Simulation summary

## the aqueous cleavage of the Si-N bond of Si(OH)3-N(CH3)SiH3 (a cluster model of SiCN) by OH⁻, 3 further explicit waters, etchant at 1 mol/L, associative path
LC-ωPBE-D3(BJ)/SMD//B3LYP-D4 results
remark: this method missed its lab check
Gibbs free energy change from the separated reactants to the product complex at 25 °C: -39.0 kJ/mol